DFT results

a collision-limit estimate on PBE0-D3(BJ) gives the gas-phase reaction NCl → N + Cl (remark: not checked against measurements) a log10 of an upper bound on the high-pressure rate constant in s⁻¹ (200 °C) of -17.3, a log10 of an upper bound on the high-pressure rate constant in s⁻¹ (300 °C) of -11.7 and a log10 of an upper bound on the high-pressure rate constant in s⁻¹ (400 °C) of -7.7.

DFT-HSE06 predicts that the N_O–Ga_Zn pair in GaInO4Zn (space group P2/m, #10) (Ga and Zn ordered in rows, charge +1, spin 1/2, on the O site with 2 Ga and 2 Zn at a mean 2.03 Å, about Cs symmetry, nucleus: N with 3 Ga at 1.93 to 1.96 Å, part of the defect and with the most spin) has a net p spin on the atom (in its PAW sphere) of 0.556 electrons.

HSE06 + transition-state theory with a kT/h prefactor predicts that a threefold-coordinated Si atom (O_3≡Si•) near the interface of SiO2 on polar 4H-SiC faces (4.6 Å into the amorphous SiO2 from interface 1, the Si face, (0001), of 4H-SiC against SiO2, total charge 0, reaction: Si-H + NH3 → Si-NH2 + H2) (remark: one path at one site in one model; an end point may not be fully relaxed; more than one step, with one saddle converged; not checked against measurements) has a log10 of the zero-point-corrected reverse rate per second (at 125 °C) of -18.0 and a log10 of the zero-point-corrected reverse rate per second (at 400 °C) of -5.2.

DFT-PBEsol predicts that the band of the antisymmetric C-H stretch of CH3 bonded to Si (24 modes per cell) on silylated α-cristobalite SiO2(101) (OSiMe3 coverage 2.4 nm⁻², OH coverage 2.4 nm⁻²) (1.6 nm² cell) (remark: not checked against measurements; one of several forms of this termination) has an infrared intensity (per cell, field normal to the surface) of 18 km/mol.

r2SCAN+rVV10 predicts that the reaction Hf(NMe2)4 → Hf(NMe2)3* + NMe2* (Hf(NMe2)4 = tetrakis(dimethylamido)hafnium) at a full inhibitor layer of benzenethiol (bound by PhSH → C6H5* + S* + ½ H2; 2.0 per nm²) on pristine W(110) (1.48 nm² cell) (remark: the inhibitors move aside, over an unknown barrier) has a reacting Hf-N distance at the transition state of 2.45 Å and a reacting N-W distance at the transition state of 2.64 Å.

rev-vdW-DF2 predicts that an ordered monolayer of the carboxylic acid C19H38O2 (R-COOH → RCOO* + H*, R = octadecyl, H* on a surface anion) on bare α-Al2O3(0001) slab (2.56 molecules per nm², 1 per cell) (remark: this kind of calculation missed its lab check; a surface atom has sunk, which raises the work function, and another form may be as low) has a monolayer thickness (from the uncoated surface's top atom to the molecules', not counting H) of 14.2 Å.

PW6B95-D3(BJ)//ωB97X-D3(BJ) gives the reactant complex of the gas-phase reaction CoCp(CO) + Si(CH3)(OSiH3)3 → Co(Si(OSiH3)3)(CH3)Cp(CO) (triplet; second reactant: a molecular model of a methyl; surface modeled: a low-k organosilicate) (remark: not checked against measurements) an enthalpy at 298 K relative to the separated reactants of -37.3 kJ/mol.

DFT-PBEsol predicts that an adsorbed Zn monomer on clean HfO2(-111) (monoclinic phase) (unreacted with the surface) (remark: the same calculation in r2SCAN+rVV10 missed its lab check) has a binding energy against the free atom (positive if bound) of 0.37 eV.